{"formula": "B0.55Si0.24Y0.21O1.62 glass", "xc": "r2SCAN+rVV10", "remark": "a learned potential made the glass", "harmonic heat capacity (100 K) [J/(g K)]": 0.259, "harmonic heat capacity (150 K) [J/(g K)]": 0.388, "harmonic heat capacity (200 K) [J/(g K)]": 0.497, "harmonic heat capacity (250 K) [J/(g K)]": 0.588, "harmonic heat capacity (300 K) [J/(g K)]": 0.665, "harmonic heat capacity (400 K) [J/(g K)]": 0.786}
{"formula": "Si0.85Ca0.15O1.85 glass", "xc": "r2SCAN+rVV10", "remark": "a learned potential made the glass", "harmonic heat capacity (100 K) [J/(g K)]": 0.274, "harmonic heat capacity (150 K) [J/(g K)]": 0.423, "harmonic heat capacity (200 K) [J/(g K)]": 0.546, "harmonic heat capacity (250 K) [J/(g K)]": 0.648, "harmonic heat capacity (300 K) [J/(g K)]": 0.733, "harmonic heat capacity (400 K) [J/(g K)]": 0.861}
{"formula": "amorphous Al94Zr6 oxynitride with 12% N", "xc": "r2SCAN+rVV10", "remark": "a learned potential made the glass", "harmonic heat capacity (100 K) [J/(g K)]": 0.206, "harmonic heat capacity (150 K) [J/(g K)]": 0.369, "harmonic heat capacity (200 K) [J/(g K)]": 0.516, "harmonic heat capacity (250 K) [J/(g K)]": 0.638, "harmonic heat capacity (300 K) [J/(g K)]": 0.734, "harmonic heat capacity (400 K) [J/(g K)]": 0.867}
{"formula": "Si0.84Al0.1P0.06O1.98 glass", "xc": "r2SCAN+rVV10", "remark": "a learned potential made the glass; the cells have voids", "harmonic heat capacity (100 K) [J/(g K)]": 0.259, "harmonic heat capacity (150 K) [J/(g K)]": 0.410, "harmonic heat capacity (200 K) [J/(g K)]": 0.537, "harmonic heat capacity (250 K) [J/(g K)]": 0.644, "harmonic heat capacity (300 K) [J/(g K)]": 0.735, "harmonic heat capacity (400 K) [J/(g K)]": 0.875}
{"formula": "Co0.57B0.32P0.11 glass", "xc": "r²SCAN", "remark": "a learned potential made the glass", "harmonic heat capacity (500 K) [J/(g K)]": 0.565, "harmonic heat capacity (600 K) [J/(g K)]": 0.580}
{"formula": "Se0.56Sb0.39Ge0.05 glass", "xc": "r2SCAN+rVV10", "remark": "a learned potential made the glass", "harmonic heat capacity (500 K) [J/(g K)]": 0.258, "harmonic heat capacity (600 K) [J/(g K)]": 0.259}
{"formula": "amorphous Ge13Te52S35", "xc": "r2SCAN+rVV10", "remark": "a learned potential made the glass", "harmonic heat capacity (500 K) [J/(g K)]": 0.279, "harmonic heat capacity (600 K) [J/(g K)]": 0.281}
{"formula": "boron silicon oxynitride glass (Si/(B+Si) = 0.5, N/(N+O) = 0.15)", "xc": "r2SCAN+rVV10", "remark": "a learned potential made the glass; the cells have voids", "harmonic heat capacity (100 K) [J/(g K)]": 0.282, "harmonic heat capacity (150 K) [J/(g K)]": 0.435, "harmonic heat capacity (200 K) [J/(g K)]": 0.571, "harmonic heat capacity (250 K) [J/(g K)]": 0.690, "harmonic heat capacity (300 K) [J/(g K)]": 0.793, "harmonic heat capacity (400 K) [J/(g K)]": 0.958}
{"formula": "B0.61C0.31N0.08 glass (1.539 g/cc)", "xc": "r2SCAN+rVV10", "remark": "a learned potential made the glass", "harmonic heat capacity (100 K) [J/(g K)]": 0.239, "harmonic heat capacity (150 K) [J/(g K)]": 0.451, "harmonic heat capacity (200 K) [J/(g K)]": 0.671, "harmonic heat capacity (250 K) [J/(g K)]": 0.877, "harmonic heat capacity (300 K) [J/(g K)]": 1.06, "harmonic heat capacity (400 K) [J/(g K)]": 1.35}
{"formula": "amorphous La61Si39 oxide", "xc": "r2SCAN+rVV10", "remark": "a learned potential made the glass", "harmonic heat capacity (100 K) [J/(g K)]": 0.189, "harmonic heat capacity (150 K) [J/(g K)]": 0.268, "harmonic heat capacity (200 K) [J/(g K)]": 0.326, "harmonic heat capacity (250 K) [J/(g K)]": 0.369, "harmonic heat capacity (300 K) [J/(g K)]": 0.402, "harmonic heat capacity (400 K) [J/(g K)]": 0.448}
{"formula": "carbon-hydrogen glass (74 at.% C and 26 at.% H, 2.630 g/cc)", "xc": "r2SCAN+rVV10", "remark": "a learned potential made the glass; the glass is under strong stress", "harmonic heat capacity (500 K) [J/(g K)]": 1.39, "harmonic heat capacity (600 K) [J/(g K)]": 1.62}
{"formula": "amorphous Si65La30Al5 oxynitride with 19% N", "xc": "r2SCAN+rVV10", "remark": "a learned potential made the glass", "harmonic heat capacity (500 K) [J/(g K)]": 0.625, "harmonic heat capacity (600 K) [J/(g K)]": 0.659}